{"formula": "pristine Si(001)(2×1)", "case": "band of the symmetric C-H stretch of CH3 bonded to Si (one mode per cell) at the reacting site after the step SiH3CH3(g) → SiH2CH3* + H* (at neighbouring atoms of two dimers in one row (bare Ge and bare Ge)), 2.4 nm² supercell", "xc": "rev-vdW-DF2", "remark": "the product may have lower forms", "harmonic wavenumber [cm-1]": 2921}
{"formula": "low-cristobalite SiO2(101) (single-silanol coverage: 4.9 nm⁻²)", "case": "loss peak (mostly the O-H stretch of weakly hydrogen-bonded OH bonded to Si) in the infrared difference spectrum (after less before, reacting groups only, field normal to the surface, 20 cm-1 line width) of the step O-H* + SiH3(NiPr2) → O-SiH3* + HNiPr2, 1.6 nm² supercell", "xc": "r2SCAN+rVV10", "remark": "such values missed their lab check in r2SCAN+rVV10; the product may have lower forms", "harmonic wavenumber [cm-1]": 3697}